Simulation summary

Hf0.5Zr0.5O2 + 6.25 at.% Sr + 12.5 at.% Ta (cation basis), orthorhombic Pbca, antipolar, σ = 0, single SQS configuration, Hf13Zr13Ta4Sr2O64 | r2SCAN+rVV10 | effective coordination number of tantalum: 6.5 | mean bond length of tantalum atoms: 2.044 angstrom | effective coordination number of hafnium: 6.8 | mean bond length of hafnium atoms: 2.135 angstrom | effective coordination number of zirconium: 6.7 | mean bond length of zirconium atoms: 2.146 angstrom
P21/c monoclinic phase of ZrO2 with Sr dopants on 6.25% of cation sites and Ta co-dopants on 12.5%, σ = 0, single SQS configuration, Zr26Ta4Sr2O64 | r2SCAN+rVV10 | effective coordination number of tantalum: 6.3 | mean bond length of tantalum atoms: 2.035 angstrom | effective coordination number of zirconium: 6.6 | mean bond length of zirconium atoms: 2.142 angstrom | effective coordination number of strontium: 6.8 | mean bond length of strontium atoms: 2.384 angstrom